First-principles data

Q: What does DFT-PBEsol give for Hf3Mo2C3N2 [#139]?
A: The mass density is 11.81 g cm⁻³, the average distance from each atom to its closest neighbor is 2.166 Å, the unit-cell parameter a is 3.143 Å, the c lattice constant is 22.53 Å and the Mo-site bond length averaged over the 6 nearest neighbours is 2.218 Å.

Task: estimate the DFT-r2SCAN result for Ca2Ni3CuGaSi [#156].
Answer: mass density 4.950 g cm⁻³, average distance from each atom to its closest neighbor 2.475 Å, unit-cell parameter a 4.046 Å, c lattice constant 9.882 Å and Ga-site bond length averaged over the 6 nearest neighbours 2.364 Å

Task: estimate the DFT-r2SCAN result for Y2In2Ge2N [#139].
Answer: mass density 6.264 g cm⁻³, average distance from each atom to its closest neighbor 2.489 Å, unit-cell parameter a 4.516 Å, c lattice constant 14.73 Å and In-site bond length averaged over the 2 nearest neighbours 2.258 Å

Q: What does DFT-r2SCAN give for B4P3Bi [#38]?
A: The mass density is 5.255 g cm⁻³, the average distance from each atom to its closest neighbor is 1.999 Å, the unit-cell parameter a is 3.361 Å, the length of lattice vector b is 6.766 Å, the c lattice constant is 9.592 Å and the Bi-site bond length averaged over the 4 nearest neighbours is 2.230 Å.